{"compound": "24° (-2 -8 10 5)/(-11 5 6 3) asymmetric GB in hcp Ru", "method": "r²SCAN", "maximum interstitial hole radius, hole centre to nearest atom centre [Å]": 2.10}
{"compound": "SrSn", "space_group": "Cmcm", "system": "r2SCAN-relaxed structure, c < a < b", "method": "r2SCAN with spin–orbit coupling", "resistivity–mean free path product for transport along a, constant-λ approximation [×10⁻¹⁶ Ω m²]": 40.3, "b-axis ρ₀λ figure of merit in the constant-mean-free-path approximation [×10⁻¹⁶ Ω m²]": 76.1, "resistivity–mean free path product for transport along c, constant-λ approximation [×10⁻¹⁶ Ω m²]": 28.3, "ρλ product (constant mean free path, from the direction-averaged conductivity) [×10⁻¹⁶ Ω m²]": 41.0}
{"compound": "amorphous SiO2 with 4.1 OH/nm²", "system": "MoCl5 adsorbed on a full inhibitor layer of ethanol (bound by EtOH + OH* → C2H5O* + H2O; 3.4 per nm²), less one molecule per cell,, 1.45 nm² supercell, gas pressure 10 Pa", "method": "transition-state theory on rev-vdW-DF2//r2SCAN+rVV10", "remark": "not checked against measurements; one patch of a glass that a learned potential made; the slab has a lower form; with estimated vibrations", "log10 of the fractional coverage of physisorbed or chemisorbed intact molecules in equilibrium with the gas at 400 °C, not counting reactions": -6.9}
{"compound": "gaseous C6H5Br⁺", "system": "doublet, cation of: bromobenzene", "method": "ωB97X-D3(BJ)", "zero-point energy [eV]": 2.468}
{"compound": "alpha-Al2O3", "space_group": "R-3c", "system": "Ge on Al's site next to interstitial H, charge -1, spin 1/2, about C3 symmetry, nucleus: O with 4 Al at 1.84 to 1.99 Å, 5.09 Å from the atom with the most spin, mean of 3 alike", "method": "r2SCAN on HSE06 geometries", "oxygen-17 quadrupole coupling constant (QCC) [MHz]": 2.66, "Voronoi atomic spin population ρ [electrons]": 0.004}
{"compound": "Na/Al co-doped rocksalt ZnO with 16.7% Na and 16.7% Al on the cation sites", "system": "stress-free, Zn32Na8Al8O48 SQS supercell, one configuration", "method": "PBEsol", "remark": "not checked against measurements", "lattice parameter a [Å]": 4.263}
{"compound": "amorphous In-Ga-Zn oxide (In:Ga:Zn = 1:3:6)", "system": "O atom (bonded to 2 In, 1 Ga and 1 Zn; 3.23 Å from the defect) at an O vacancy (charge +2; the missing O was bonded to 1 In and 2 Zn; nearest metals In at 2.1 Å, Zn at 2.3 Å, Zn at 3.0 Å, Ga at 3.3 Å and Zn at 3.4 Å)", "method": "r²SCAN", "remark": "such values missed their lab check; a learned potential made the glass", "C_Q(¹⁷O) [MHz]": -3.85, "asymmetry parameter of the nuclear quadrupole interaction": 0.24}
{"compound": "a-InGaZnO4 cooled at a rate of 270 × 10¹² K/s", "system": "O atom (bonded to 2 In and 1 Zn at 1.92 to 2.09 Å), undefected host, quenched structure no. 5", "method": "HSE06 on r2SCAN geometries", "remark": "such values missed their lab check; a learned potential made the glass", "C_Q(¹⁷O) [MHz]": 5.54}